DFT results

Within r²SCANh, rutile CoF$_{2}$ is found to have an a-axis lattice constant of 4.665 angstrom and a unit cell dimension c of 3.178 angstrom. When CoF2 (P42/mnm) is measured, a = 4.7, c = 3.19 Å (rutile). Within SCAN, Magnéli phase Ti$_{4}$O$_{7}$ (remark: in its own antiferromagnetic order) is found to have a magnetic moment per atom of 0.00 μB/atom. CsCl-type TiFe was studied in PBE+D3, where its v$_{L}$ equals 7.13 km/s, its transverse sound velocity equals 3.94 km/s and its characteristic Debye temperature Θ equals 560 K. Experimentally, it has a Debye temperature of 529 K (CsCl type, Mossbauer lattice temperature from 78-295 K slope, bare Fe atom mass assumed, 57Fe Mossbauer recoil-free fraction). Within AM05, Li3NiCoMnO6 in C2 is found to have a volume of 8.3 Å3/atom. tetragonal CsPb$_{2}$Br$_{5}$ was studied in vdW-DF2, where its volume equals 37.6 Å3/atom. Within AM05, Ta$_{4}$AlC$_{3}$ MAX phase (remark: the same as without the splitting, since it is a metal in AM05) is found to have a NAC-corrected ω$_{max}$ at Γ of 729 cm-1. Within PBE+U, CdCl2-type CoCl$_{2}$ is found to have a magnetic moment per atom of 1.00 μB/atom. orthoferrite YbFeO$_{3}$ was studied in PBE+U, where its magnetic moment per atom equals 0.20 μB/atom. In experiments on it, the saturation moment per atom is 0.009 μB (orthoferrite, in a saturating field, weak ferromagnetic moment of canted antiferromagnet). Pb$_{4}$Ga$_{4}$GeS$_{12}$ in P$\bar{4}$2$_{1}$c was studied in optB86b-vdW, where its formation energy equals -0.64 eV per atom. Within revPBE, mixed-valence perovskite CsAuCl$_{3}$ is found to have an a-axis lattice constant of 8.022 angstrom and a unit cell dimension c of 11.868 angstrom. Experimentally, CsAuCl3 (I4/mmm) has a = 7.49, c = 10.87 Å (tetragonal perovskite superlattice). Within r²SCAN+D3, Fe$_{2}$MnSi in Fm$\bar{3}$m is found to have a formation energy of -0.23 eV per atom. Within revTPSS, CdI2-type GeI$_{2}$ in P$\bar{3}$m1 (remark: it relaxed far from the starting structure) is found to have a formation energy of -0.33 eV per atom. In the lab, GeI2 (P-3m1) shows a formation enthalpy of -88.002 kJ/mol (298 K).